{"formula": "amorphous oxide with a metal composition of In:Ga:Zn = 1:4:1", "case": "O atom (bonded to 2 In and 2 Ga; 3.13 Å from the defect) at interstitial H (charge -1; as a hydroxyl; nearest metals Ga at 2.4 Å, Ga at 2.5 Å, Ga at 2.9 Å, In at 3.1 Å and Ga at 3.3 Å)", "xc": "HSE06 on r2SCAN geometries", "remark": "such values missed their lab check; a learned potential made the glass; metals trap two of the electrons, and in HSE06 such forms are almost never as stable as charge +1", "¹⁷O quadrupole coupling constant (C_Q) [MHz]": 2.80}
{"formula": "hydroxylated (-111) facet of monoclinic HfO2 carrying 2.3 terminal OH per nm², 2.3 bridging OH per nm² and 2.3 H2O per nm²", "case": "etch step *Hf + *OH + HBr(g) → *Hf-Br + H2O(g) (HBr turning OH into H2O), lateral cell area of 1.31 nm²", "xc": "r2SCAN+rVV10", "remark": "not checked against measurements", "energy of reaction between the separated reactants and the separated products [eV]": -0.52, "E(adsorbed products) − E(separated reactants) [eV]": -1.70, "product desorption energy [eV]": 1.17}
{"formula": "nitrogen substituting for oxygen in amorphous InGaZnO4", "case": "O site originally coordinated by Zn (1.96 Å) and two In (2.03 and 2.08 Å)", "xc": "DD-PBE0", "remark": "a learned potential made the glass; not checked against measurements, and a related check on crystals missed; one site in one model", "ΔE for filling V_O with ½N2 (q = 0 → -1, EF = E_CBM, negative if favorable) [eV]": 0.79, "ΔE for filling V_O with ½N2 (q = +2 → -1, EF = E_CBM, negative if favorable) [eV]": -0.17}
{"formula": "TaPd2", "sg": "Immm, No. 71", "xc": "r2SCAN+SOC + Boltzmann transport", "remark": "the same calculation in r2SCAN missed its lab check", "phonon-limited electron mean free path at 295 K along the a axis, calculated as ρλ divided by the phonon-limited resistivity [nm]": 5.46, "b-axis electron mean free path at 295 K, ρλ/ρph [nm]": 6.76, "c-axis electron mean free path at 295 K, ρλ/ρph [nm]": 6.47, "a-axis electron mean free path at 295 K (current-weighted average) [nm]": 7.97, "current-weighted electron mean free path along the b axis at 295 K [nm]": 7.85, "c-axis electron mean free path at 295 K (current-weighted average) [nm]": 8.41}
{"formula": "first transition state in the aqueous cleavage of the Si-O bond of Si(OSiH3)2(CH3)-OSiH3 (a cluster model of a low-k organosilicate) by OH⁻", "case": "3 further explicit waters, etchant at 1 mol/L, associative path; at this point: Si-O forms", "xc": "B3LYP-D4/C-PCM", "internuclear distance of the scissile Si–O bond to the leaving group [Å]": 1.654, "imaginary frequency magnitude [cm-1]": 137, "silicon–oxygen separation along the forming bond [Å]": 2.401, "angle between the forming bond and the leaving-group bond [degrees]": 82}
{"formula": "a free-standing (01-12) film of 8 cation layers cut from α (corundum, R-3c) Al2O3", "case": "indexed on a 4.8 × 4.8 × 13.0 Å cell, with 3 H2O taken up on each face per 24 Å² cell", "xc": "one-shot HSE06 on r2SCAN+rVV10 orbitals and geometries", "remark": "not checked against measurements", "energy with respect to the bulk α phase (corundum, R-3c) and gas-phase H2O at 0 K [meV per cation]": -78.8}
{"formula": "diniobium nitride", "sg": "P-31m, No. 162", "case": "H interstitial migration, in the (001) plane, along the overall fastest direction, excluding tunneling, 1 bar H2 atmosphere, hypothetical dilute solution without compound formation", "xc": "PBEsol + harmonic transition-state theory on rescaled r2SCAN geometries and vibrations", "remark": "not checked against measurements; reaching this path from the most stable site may cost more; beyond the dilute limit, so only a formal value", "base-10 logarithm of the permeability in atoms per meter per second at 100 °C": 13.3, "base-10 logarithm of the permeability in atoms per meter per second at 400 °C": 15.7}
{"formula": "H-substituted In2O3 (Ia-3, 4.17% of the O sublattice, dopant concentration 1.9×10²¹ cm⁻³)", "case": "periodically repeated neutral dopants, lattice constants fixed at the undoped r2SCAN values, no SOC", "xc": "LAK on r2SCAN geometries", "remark": "not checked against measurements", "ΔEV on doping (host-core aligned) [eV]": -0.047, "spectral weight retained by the valence band edge [%]": 94, "fraction of the valence band edge state on hydrogen [%]": 0.2, "ΔE_CBM (doped minus undoped, host cores aligned) [eV]": 0.415, "Bloch character retained by the conduction band edge [%]": 87, "atom-projected weight of H at the conduction band edge EC [%]": 4.9}
{"formula": "CHC* dissociation to C2* + H* over the hexagonal MoSi2(10-11) surface with Si termination", "xc": "r2SCAN+rVV10//rev-vdW-DF2", "remark": "the same calculation in rev-vdW-DF2 missed its lab check; the barrier may be too low, as DFT didn't follow the whole path", "activation energy from the adsorbed reactant [eV]": 1.89}
{"formula": "scission of surface-bound CCH2CH2CCCHCHC into surface-bound CCH2CH2C and CCHCHC on Ir(111)", "xc": "optB88-vdW//rev-vdW-DF2", "remark": "the same calculation in rev-vdW-DF2 missed its lab check", "activation energy from the adsorbed reactant [eV]": 1.60}
{"formula": "strontium-doped tetragonal Hf0.5Zr0.5O2 (space group P42/nmc) with Sr on 6.25% of its cation sites and compensating vacancies on 3.12% of its O sites", "case": "Hf15Zr15Sr2O62 SQS supercell, one configuration, matched to the polar phase's (111) plane at 0% biaxial strain, own lowest-energy orientation", "xc": "DFT (LDA)", "remark": "not checked against measurements; the tetragonal cell is distorted, and is tetragonal only on average", "pseudocubic lattice parameter, shortest axis [Å]": 5.079, "middle pseudocubic lattice parameter [Å]": 5.087, "largest pseudocubic lattice parameter [Å]": 5.098}
{"formula": "amorphous SiO2 surface with an OH density of 4.1 nm⁻²", "case": "reaction O-[C8H11O2Si]* + MoCl5 → O-MoCl4* + [C8H11O2Si]Cl at a full inhibitor layer of trimethoxy(phenyl)silane (bound by SiPh(OMe)3 + H* → SiC8H11O2* + CH4O; 2.1 per nm²), less one molecule per cell,, 1.45 nm² slab cell, gas phase at 10 Pa", "xc": "transition-state theory on optB88-vdW//r2SCAN+rVV10", "remark": "not checked against measurements; one patch of a glass that a learned potential made; the reference layer relaxed to a lower form; the slab has a lower form; with estimated vibrations", "lg(k/s⁻¹) for the reaction starting from the adsorbed state, 400 °C": -5.3}
{"formula": "CH3F adsorbed on silicon (100)-(2×1) terminated with one Cl per dimer atom", "case": "molecularly adsorbed at 0.85 per nm²", "xc": "RPBE-D3//r2SCAN+rVV10", "remark": "not checked against measurements", "adsorbate binding energy Eb (more negative = stronger binding) [eV]": -0.14}
{"formula": "TiAl3-type TaPd3", "case": "(111) surface orientation, in-plane transport direction orthogonal to [1-10], no grain boundaries, purely diffuse surface scattering", "xc": "r2SCAN + a Boltzmann size-effect model", "remark": "not checked against measurements; its bulk resistivity comes from a calculation that missed its lab check", "295 K resistivity of a square nanowire, 5 nm × 5 nm cross-section [micro-ohm cm]": 51.4, "295 K resistivity of a square nanowire, 10 nm × 10 nm cross-section [micro-ohm cm]": 31.5, "295 K resistivity of a square nanowire, 20 nm × 20 nm cross-section [micro-ohm cm]": 21.3}
{"formula": "4-layer stack of InSe in AbbA BccB CaaC AccA stacking", "case": "anion positions in capital letters, lowest atomic plane first", "xc": "optB86b-vdW", "remark": "not checked against measurements", "lattice parameter fixed to that of the isolated monolayer [Å]": 4.022, "per-interface interlayer cohesive energy [meV/Å^2]": 18.72, "electrostatic potential offset between vacuum plateaus (top minus bottom) [mV]": -16.6, "P_2D (out of plane, positive upward) [pC/m]": -0.147}
{"formula": "the aqueous cleavage of the Al-O bond of [Al(OH)3-OSi(OH)3]⁻ (a cluster model of a silicate of Al) by HF2⁻", "case": "3 further explicit waters, etchant at 1 mol/L, a path on which the metal first binds the new group", "xc": "ωB97M-V/C-PCM//B3LYP-D4", "remark": "this method missed its lab check; continuum solvation is poor at so high a charge; includes the metal's uptake of water; the metal may hold too few waters; forms with a further bridge, which can be much lower, were left out", "ΔG(separated reactants → product complex) at 25 °C [kJ/mol]": -5.0}